indium fluoride [Pnma, orthorhombic] / DFT-r2SCAN / b-axis hole effective mass: 3.0 m₀ / hole effective mass along [100]: 4.3 m₀ / hole effective mass along the c axis: 4.7 m₀
CuMoSbO6 [P42nm] / r²SCAN+U / hole effective mass in the ab plane: 5.2 m₀ / hole effective mass along the c axis: 12 m₀
BiMg2BaSb [P3m1, trigonal] / r²SCAN+rVV10 / hole effective mass in the ab plane: 0.37 m₀ / hole effective mass along the c axis: 0.70 m₀
MgNiCo5O12 [P1] / r²SCAN+U+rVV10 / hole effective mass at 13° from the b axis: 7.1 m₀ / hole effective mass at 16° from the normal to the bc plane: 7.6 m₀
tantalum dioxybromide [Cmcm, orthorhombic] / r²SCAN+rVV10 / hole effective mass along [100]: 0.96 m₀ / b-axis hole effective mass: 3.0 m₀ / hole effective mass along the c axis: 7.8 m₀
KP2HS6 [C2/c, monoclinic] / r²SCAN+rVV10 / mh* (⊥ bc plane): 0.73 m₀ / b-axis hole effective mass: 5.9 m₀ / hole effective mass along the c axis: 12 m₀
CuS3O9 [Cc, monoclinic] / DFT-r2SCAN / hole effective mass at 10° from the normal to the ab plane: 30 m₀
NdBaNaGe3O9 [P212121, orthorhombic] / DFT-r2SCAN / hole effective mass along [100]: 12 m₀ / b-axis hole effective mass: 27 m₀ / hole effective mass along the c axis: 43 m₀